Computed values

r²SCAN gives ZrTa8S (No. 129) a magnetization M of 0.0 μB/atom.
r²SCAN+U gives CuMg6Ni11O18 (No. 2) a magnetization M of 0.0 μB/atom.
r²SCAN gives Cu13Ta2Nb10O36 (C2/m) (remark: the magnetic order is undecided) a magnetization M of 0.0 μB/atom.
r²SCAN+rVV10 gives OsNb3Mo2Te8 (No. 1) a magnetization M of 0.0 μB/atom.
r²SCAN gives KSn2Sb2 (No. 166) a magnetization M of 0.0 μB/atom.
r²SCAN gives half-Heusler LuPtSb a magnetization M of 0.0 μB/atom.
r²SCAN+rVV10 predicts that Li2ZnSnTe4 (No. 82) has a magnetization M of 0.0 μB/atom.
r²SCAN gives Pd4Ag3Hg (No. 123) a magnetization M of 0.0 μB/atom.
HSE predicts that MgAs2O6 (No. 60) has a magnetization M of 0.0 μB/atom.
SCAN predicts that Mn2GaN (No. 194) has a magnetization M of 0.0 μB/atom.
r²SCAN predicts that Ba8Ca3HgSe4O24 (No. 221) has a magnetization M of 0.0 μB/atom.
r²SCAN gives Ba8Hf3Sb4O24 (No. 221) a magnetization M of 0.0 μB/atom.
r²SCAN predicts that Hf3Co2CuInSb2 (P3m1) has a magnetization M of 0.0 μB/atom.
r²SCAN+rVV10 predicts that NaAlTeS (No. 15) has a magnetization M of 0.0 μB/atom.
r²SCAN gives Nb2In2C (No. 194) a magnetization M of 0.0 μB/atom.
r²SCAN predicts that NaHfS2 (P63/mmc) has a magnetization M of 0.0 μB/atom.
r²SCAN+D4 predicts that Hf2Te11 (No. 12) has a magnetization M of 0.0 μB/atom.
r²SCAN gives KBa7Ni9Ru3Zn4GeAs15 (Pmm2) a magnetization M of 0.0 μB/atom.
r²SCAN gives Zn75In4Cr25N104 (No. 1) a magnetization M of 0.0 μB/atom.
r²SCANh gives Sr8Bi8O19 (No. 11) a magnetization M of 0.0 μB/atom.
r²SCAN predicts that CuAl2VN4 (No. 31) has a magnetization M of 0.0 μB/atom.
r²SCAN predicts that Na7Li (No. 123) has a magnetization M of 0.0 μB/atom.
r²SCAN+U gives K2VO(P2O7) (No. 19) (remark: the magnetic order is undecided) a magnetization M of 0.1 μB/atom.
r²SCAN predicts that NaHf4Sn2B6 (P-3m1) has a magnetization M of 0.0 μB/atom.
r²SCANh gives Ge23N32Te (No. 166) a magnetization M of 0.0 μB/atom.
r²SCAN+rVV10 predicts that Cs3SbO4 (No. 59) has a magnetization M of 0.0 μB/atom.
r²SCAN+rVV10 predicts that MgCdZn2Te4 (I-4) has a magnetization M of 0.0 μB/atom.
r²SCAN+rVV10 predicts that Cd4TeS7 (R3) has a magnetization M of 0.0 μB/atom.
r²SCAN gives CsScAl4CTe2Se4 (No. 119) a magnetization M of 0.0 μB/atom.
r²SCAN predicts that LiSb3O8 (No. 14) has a magnetization M of 0.0 μB/atom.
r²SCAN gives Ta5C4 (No. 139) a magnetization M of 0.0 μB/atom.
r²SCAN+U gives dibarium titanate (No. 14) a magnetization M of 0.0 μB/atom.